Q: What does rev-vdW-DF2 give for the reaction CHCCHC* → 2 CHC* on Ir(211) (remark: not checked against measurements)?
A: The reaction energy (each species adsorbed separately) is -0.98 eV.